DFT results

L12 Ir3Ti, tantalum substituting for titanium (TaTi), 1 of 8 replaced by optB88-vdW (remark: doubtful: it includes the strain energy of another functional's geometry) → substitution energy 0.03 eV
AlIn2As3 (space group P1), germanium substituting for indium (GeIn) (site 1 of 4), 1 of 12 replaced by DFT-r2SCAN → substitution energy 1.48 eV
ZnBi2MnO6 (space group R3), Al substituting for Zn, 1 in 4 by DFT-r2SCAN → substitution energy -3.65 eV
IrCa4O6 (space group R-3c), gallium substituting for iridium (GaIr), 1 of 4 replaced by r2SCAN+rVV10 → substitution energy -2.80 eV
FeCl3 (ferric chloride) (space group P1), tin substituting for iron (SnFe) (site 1 of 2), 1 of 8 replaced by SevenNet-l3i5+D3(BJ) (machine-learned potential) → substitution energy -0.96 eV
Ga2Sc2La (space group I4/mmm), tantalum substituting for scandium (TaSc), 1 of 10 replaced by rMS-RPBEl (remark: doubtful: it includes the strain energy of another functional's geometry) → substitution energy 1.15 eV
PdRb2O2 (space group Immm), sulfur substituting for oxygen (SO), 1 of 14 replaced by DFT (LDA) (remark: doubtful: it includes the strain energy of another functional's geometry) → substitution energy 1.36 eV
Cd3S2Te (space group Fdd2), iodine substituting for sulfur (IS) (site 3 of 3), 1 of 8 replaced by r2SCAN+D3(BJ) (remark: doubtful: it includes the strain energy of another functional's geometry) → substitution energy 1.43 eV
AlNi7 (space group Fm-3m), zinc substituting for aluminum (ZnAl), 1 of 4 replaced by PET-OMat-S (machine-learned potential) → substitution energy 1.14 eV
VMoC (space group Pca21), P substituting for C, 1 in 8 by PET-MAD-S 1.6 (machine-learned potential) → substitution energy 1.15 eV
Cr23C6-type Co23B6, germanium substituting for cobalt (GeCo) (next to 3 B), 1 of 23 replaced by DFT-PBEsol → substitution energy 0.81 eV
Zr3InC (space group Cmcm), Ga substituting for In, 1 in 6 by r2SCAN+SOC → substitution energy -0.33 eV